DFT results

With r2SCAN+rVV10, we obtain for NbVO₂F₆ in Amm2 a mean atomic volume of 12.4 Å³/atom.

Calculations on CsSrPd₃Sb₃ in C2/m with r2SCAN+rVV10 yield a ΔE vs. competing phases of 35 meV per atom and a density of states at the Fermi level of 0.52 per eV per atom.

Calculations on Pd₃Au on Ir-covered Ru(0001) with PBE yield an εd − EF of -2.25 eV, a min. ΔEex with the 2nd layer of 1.38 eV, a signed deviation of OH from the scaling relation of 0.08 eV and an ORR overpotential of 0.681 V.

With r2SCAN, we obtain for LaIrGa in P4/nmm a net magnetic moment μ of 0.00 μ_B/atom.

Calculations on a (001)-oriented RaPdZn surface in P4/nmm with r2SCAN yield a surface energy γ of 0.15 J m⁻².

Calculations on Pt₃TlPb₂ in P6/mmm with r2SCAN yield a ΔHf of -0.13 eV atom⁻¹.

With r2SCAN+rVV10, we obtain for inverse perovskite strontium lithium hydride in Pm3̄m a net magnetic moment μ of 0.00 μ_B/atom.

With DD-r2SCANH with spin-orbit coupling, we obtain for thortveitite-type calcium pyroarsenate a difference between the lowest direct and fundamental band gaps (E_dir − Eg) in DD-r2SCANH of 0.00 eV.

Calculations on In₃SnBr₅ in P1̄ with TASK yield a computed TASK band gap indirectness (E_dir − Eg) of 0.17 eV.

Calculations on La₃Au₄Ge₄ in Immm with r2SCAN yield a mean atomic volume of 22.1 Å³/atom.

Calculations on MnBrCl in P2₁/c with r2SCAN+rVV10 yield a crystallographic density Dx of 3.83 g/cc, a ΔE vs. competing phases of 4 meV per atom and an atomization energy per atom of 3.53 eV atom⁻¹.

Calculations on orthorhombic dicalcium silicide in Pnma with r2SCAN yield a crystallographic density Dx of 2.18 g/cc, a ΔE vs. competing phases of -43 meV per atom and an atomization energy per atom of 3.49 eV atom⁻¹. Experiment gives Ca2Si (Pnma) a density of 2.17 g/cm³ (PbCl2 type).